Computed values

Hg2MgS3 [Cmc2_1], Mg vacancy defect by HSE06 (remark: further charges may be stable) → transition level above valence band (+4/+2) 0.60 eV, transition level below conduction band (+4/+2) 1.15 eV, transition level above valence band (+2/0) 0.94 eV, transition level below conduction band (+2/0) 0.81 eV, transition level above valence band (0/-2) 1.15 eV, transition level below conduction band (0/-2) 0.60 eV
4H-carborundum, Si-site Ti by r2SCAN → transition level above valence band (0/-1) 2.75 eV; vs expt.: SiC (4H, P63mc): defect level below the conduction band = 0.17 eV (for Ti, acceptor, electron trap, one of two levels)
CaGaO4B [Ccc2], B-site Be by HSE06 → transition level above valence band (+2/+1) 0.84 eV, transition level below conduction band (+2/+1) 5.02 eV, transition level above valence band (+1/-1) 1.64 eV, transition level below conduction band (+1/-1) 4.21 eV
IrSbTe [P213], N on Te's site by r2SCAN with HSE06 band edges (remark: further charges may be stable) → transition level above valence band (+3/+1) 0.19 eV, transition level below conduction band (+3/+1) 1.07 eV, transition level above valence band (+1/0) 0.24 eV, transition level below conduction band (+1/0) 1.02 eV, transition level above valence band (0/-1) 0.59 eV, transition level below conduction band (0/-1) 0.67 eV
Al6Ge5 [R-3c], Al vacancy defect by r2SCAN with HSE06 band edges → transition level above valence band (0/-1) 0.00 eV, transition level below conduction band (0/-1) 0.82 eV
wurtzite ZnTe [P63mc], I on Te's site by HSE06 (remark: further charges may be stable) → transition level above valence band (+1/-1) 2.24 eV, transition level below conduction band (+1/-1) 0.11 eV
B8 baria, Li interstitial defect by HSE06 → transition level above valence band (+1/0) 3.79 eV, transition level below conduction band (+1/0) 0.02 eV
Ba3Ca2Si2N6 [C2/c], N on Si's site by r2SCAN with HSE06 band edges → transition level above valence band (+1/-1) 1.46 eV, transition level below conduction band (+1/-1) 1.18 eV, transition level above valence band (-1/-2) 2.54 eV, transition level below conduction band (-1/-2) 0.09 eV
CsSbPo2 [P2_1/c], Cs-site Sr by r2SCAN+rVV10 with HSE06 band edges → transition level above valence band (+1/0) 0.74 eV, transition level below conduction band (+1/0) 0.01 eV
benitoite-type MgKP3O9, Mg vacancy defect by HSE06 (remark: further charges may be stable) → transition level above valence band (-1/-2) 1.61 eV, transition level below conduction band (-1/-2) 5.40 eV
Zn4KP3 [R-3m], P vacancy defect, site 6c at 0 0 0.27 by r2SCAN with HSE06 band edges (remark: further charges may be stable) → transition level above valence band (+1/0) 1.19 eV, transition level below conduction band (+1/0) 0.01 eV
Rh2O3(II)-type indium sesquioxide, O-site Cl, site 8d at 0.15 0.39 0.4 by HSE06 → transition level above valence band (+1/0) 2.46 eV, transition level below conduction band (+1/0) 0.01 eV
Zr3GeO8 [I-42m], Zr-site Gd, site 2a at 0 0 0 by r2SCAN with HSE06 band edges (remark: 4f levels left out) → transition level above valence band (0/-1) 0.67 eV, transition level below conduction band (0/-1) 5.06 eV
CdCu2GeSe2S2 [Fmm2], Cd-site In by HSE06 → transition level above valence band (+1/0) 1.21 eV, transition level below conduction band (+1/0) 0.01 eV
Sc2Sr3O6 [I4/mmm], Sr-site Tm, site 2a at 0 0 0 by HSE06 (remark: 4f levels left out) → transition level above valence band (+1/0) 4.01 eV, transition level below conduction band (+1/0) 0.03 eV
GaMgF5 [C222_1], Ga-site Si by r2SCAN with HSE06 band edges (remark: further charges may be stable) → transition level above valence band (+1/0) 6.52 eV, transition level below conduction band (+1/0) 1.81 eV